Within r2SCAN+U, Bi2NiAlO6 in R3, no. 146 is found to have an avg. Bader charge (Bi) of 2.04 e, an avg. Bader charge (Ni) of 1.35 e, an avg. Bader charge (Al) of 2.58 e and an avg. Bader charge (O) of -1.34 e. Within r2SCAN+rVV10, Rb2Na2ZrTe4 in C222, no. 21 is found to have a mean Rb Bader volume of 34.1 Å³, a mean Na Bader volume of 10.4 Å³, a mean Zr Bader volume of 18.2 Å³ and a mean Te Bader volume of 63.3 Å³. KHfCl14 in P1, no. 1 was studied in r2SCAN+rVV10, where its distance to the convex hull equals 107 meV atom⁻¹, its energy of cohesion equals 2.63 eV atom⁻¹, its crystallographic density Dx equals 2.50 g/cm^3 and its E_form (SOC) equals -1.002 eV atom⁻¹. Sc2Co in I4/mmm, no. 139 was studied in r2SCAN, where its Vzz at the Sc nucleus equals 0.04 ×10²¹ V/m², its Vzz at the Co nucleus equals 0.64 ×10²¹ V/m², its EFG asymmetry parameter η at the Co site equals 0.00, its abs(CQ) for Co equals 6.46 MHz and its highest pure quadrupole resonance frequency of cobalt equals 1.39 MHz. Within r2SCAN+rVV10, AcH2Br in P-3m1 is found to have a mh (∥ ab) of 0.47 m₀. Sr2FeRhO6 in Fm-3m was studied in r2SCAN+U, where its volume-normalised absorption cross-section of a small spherical particle in water over 400–700 nm equals 9.6 μm²/μm³ and its volume-normalised absorption cross-section of a small spherical particle in water over 700–1350 nm equals 5.8 μm²/μm³. Within r2SCAN, Rb3(B12H12)Br in R-3m is found to have an abs(CQ) for Br of 9.82 MHz and a highest pure quadrupole resonance frequency of bromine of 4.91 MHz. MgIn2GeO6 in R3, no. 146 was studied in r2SCAN, where its hydrostatic pressure coefficient of the energy gap equals 38.5 meV/GPa, its theoretical dE_g/d ln V equals -6.18 eV, its theoretical V(∂Eg^dir/∂V) equals -6.05 eV and its bulk modulus −V(∂P/∂V) equals 161 GPa. Within r2SCAN, the 119Sn Mössbauer spectrum of AuRhSnS3 in Cmcm, no. 63 is found to have a tin isomer shift referenced to SnO2 or CaSnO3 of 2.04 mm/s, a quadrupole splitting (QS) at the Sn site of 1.25 mm/s, a Vzz at the Sn nucleus of -14.9 ×10²¹ V/m² and an EFG asymmetry parameter η at the Sn site of 0.30. Within r2SCAN, Y4Pd12Ga in Im-3m, no. 229 is found to have a heat of formation of -0.91 eV atom⁻¹. Within r2SCAN, U3Ni3Sn4 in I-43d, no. 220 is found to have a nearest-neighbour Ni–Sn distance of 2.62 Å and a nearest-neighbour U–Ni distance of 2.89 Å. Within r2SCAN+rVV10, Rb5As2I2 in Cmce is found to have a volume of 40.9 Å³ per atom. NbMnFeSn in F-43m, no. 216 was studied in r2SCAN, where its bare conduction-electron plasma energy Ep equals 2.53 eV, its energy of the lowest plasmon mode equals 18.00 eV, its absorptance averaged over the solar spectrum in the opaque limit equals 44 %, its daylight transmission at 10 nm thickness equals 26 % and its avg. Im ε_inter for λ from 800 to 2500 nm equals 39. Within r2SCAN, titanium sesquisulfide (Ti2S3) in P2_1/m, no. 11 is found to have a C46 of 14.8 GPa. Within r2SCAN, Y3Co4B4N3 in I4/mmm, no. 139 is found to have a total magnetic moment per atom of 0.00 μ_B/atom. BaSrCa2Sb2O in I4mm, no. 107 was studied in r2SCAN+rVV10, where its hydrostatic pressure coefficient of the energy gap equals -52.4 meV/GPa, its theoretical dE_g/d ln V equals 2.40 eV, its theoretical V(∂Eg^dir/∂V) equals 2.40 eV and its bulk modulus −V(∂P/∂V) equals 45.8 GPa. Within r2SCAN, Rh4AuIn3 in P4/mmm, no. 123 is found to have a volume of 16.2 Å³ per atom. Within r2SCAN+rVV10, Tl6MgBr8 in Fm-3m, no. 225 is found to have a mean Tl Bader volume of 33.0 Å³, a mean Mg Bader volume of 6.2 Å³ and a mean Br Bader volume of 38.2 Å³. Within HSE06, C16H22STi in P-1, no. 2 is found to have a theoretical direct gap Eg^dir of 3.61 eV and a theoretical band gap in the presence of spin-orbit coupling of 3.59 eV. Within r2SCAN+U, Mn3O2F4 in P-1, no. 2 is found to have a hole effective density of states (Nv) at 300 K of 2.1e+20 cm^-3, a valence-band separation Ev1 − Ev2 within the VBM spin channel of 0.00 eV and an energy offset to the valence-band maximum of the other spin channel of 1.60 eV. NbNiRuRh in Pmmm, no. 47 was studied in r2SCAN, where its Vzz at the Rh nucleus equals 4.24 ×10²¹ V/m² and its EFG asymmetry parameter η at the Rh site equals 0.61. C38H32O4Si4 in P-1 was studied in r2SCAN+rVV10 shifted to the HSE06 gap, where its refractive index in the long-wavelength limit equals 1.82, its high-frequency dielectric constant equals 3.29, its refractive index at 589 nm equals 1.88, its long-wavelength birefringence equals 0.331, its birefringence Δn at 589 nm equals 0.404 and its Vd equals 17. Within r2SCAN shifted to the HSE06 gap, LiLa2ScS5 in Cmc21 is found to have a refractive index in the long-wavelength limit of 2.61, a high-frequency dielectric constant of 6.81, a refractive index at 589 nm of 2.86, a long-wavelength birefringence of 0.132, a birefringence Δn at 589 nm of 0.160 and an optical absorption edge at 1 μm⁻¹ (direct transitions only) of 2.11 eV. AuI7 in P-1, no. 2 was studied in r2SCAN+rVV10, where its VB1–VB2 splitting equals 0.11 eV.